First-principles data

r²SCAN+rVV10 gives the (010) surface of NbTe3Br [C2/c] a specific surface energy of 0.13 J m-2.
r²SCAN predicts that the (0001) facet of Ga4HgP4Se [No. 160] has a specific surface energy of 0.78 J m-2.
r²SCAN+rVV10 predicts that the (312) facet of BiIn4Te2 [No. 141] has a specific surface energy of 0.37 J m-2.
r²SCAN predicts that the (0001) facet of AgPd [No. 194] has a specific surface energy of 1.26 J m-2.
r²SCAN+rVV10 gives the (01-12) surface of BiAlSe2 [R-3m] a specific surface energy of 0.37 J m-2.
r²SCAN predicts that the (110) facet of O7Sb2Th [No. 74] has a specific surface energy of 1.16 J m-2.
r²SCAN predicts that the (11-20) facet of Al2Ga3KP6Sn [No. 186] has a specific surface energy of 0.89 J m-2.
r²SCAN+rVV10 gives the (31-1) facet of AsP2Ru3Ti3 [No. 8] a specific surface energy of 2.15 J m-2.
r²SCAN gives the (532) facet of BC8 Si (remark: perhaps lowered by a distortion) a specific surface energy of 1.25 J m-2. Measurements on Si (Fd-3m) find a surface energy of 1.24 J/m².
r²SCAN predicts that the (102) facet of ordered chalcopyrite P2SnZn has a specific surface energy of 0.87 J m-2.
r²SCAN predicts that the (011) facet of Al2Ca3Cu2NdO10 [No. 4] has a specific surface energy of 1.29 J m-2.
GGA-PBEsol gives the (110) facet of AlHfZn2 [No. 123] a specific surface energy of 1.99 J m-2.
r²SCAN+rVV10 gives the (012) facet of As4Cs2Sb3Tl [No. 19] a specific surface energy of 0.23 J m-2.
r²SCAN predicts that the (201) facet of BaBiF4Sr2 [No. 123] has a specific surface energy of 0.50 J m-2.
r²SCAN+rVV10 predicts that the (10-12) facet of As3S3SeSi3W2 [No. 174] (remark: may be polar) has a specific surface energy of 0.97 J m-2.
r²SCAN gives the (001) facet of Ba2Pd [No. 141] a specific surface energy of 0.38 J m-2.
r²SCAN predicts that the (11-20) facet of HgIn2Te4 [No. 146] has a specific surface energy of 0.26 J m-2.
r²SCAN+rVV10 predicts that the (10-10) surface of Mg2InSbTe2 [P3m1] has a specific surface energy of 0.63 J m-2.
r²SCAN predicts that the (12-1) facet of GeO14Si3Y4 [No. 6] has a specific surface energy of 1.20 J m-2.
r²SCAN+U predicts that the (131) facet of γ-Bi2MoO6 has a specific surface energy of 0.56 J m-2.
r²SCAN gives the (10-11) facet of RuTc3Y2 [No. 194] a specific surface energy of 2.08 J m-2.
r²SCAN gives the (201) facet of AsGaNi14 [No. 123] a specific surface energy of 2.02 J m-2.
r²SCAN gives the (130) facet of N4Ta2Y [No. 63] a specific surface energy of 1.44 J m-2.
r²SCAN+U predicts that the (111) surface of SrLaMnNbO6 [Pc] has a specific surface energy of 1.18 J m-2.
r²SCAN gives the (20-21) facet of Ag4BaZn [No. 187] a specific surface energy of 0.75 J m-2.
r²SCAN predicts that the (110) surface of Hf2ZrTi2N5 [I4/mmm] has a specific surface energy of 1.53 J m-2.
r²SCAN gives the (11-20) facet of 2H-CSi [No. 186] a specific surface energy of 2.86 J m-2. Experiment gives CSi (hexagonal, P63mc) a mean surface energy of 3 J/m².
r²SCAN gives the (0001) facet of shandite Co3InS2Sn (no spin) a specific surface energy of 0.92 J m-2.
r²SCAN gives the (01-14) facet of As3Co2NaTiW [No. 156] (no spin) (remark: may be polar) a specific surface energy of 1.43 J m-2.
r²SCAN gives the (10-10) facet of wurtzite BeS [No. 186] a specific surface energy of 0.64 J m-2.
r²SCAN predicts that the (101) surface of CoAl5Te3O18 [P42nm] (no spin) has a specific surface energy of 1.74 J m-2.
r²SCAN gives the (101) facet of AlCu3S4 [No. 121] a specific surface energy of 0.68 J m-2.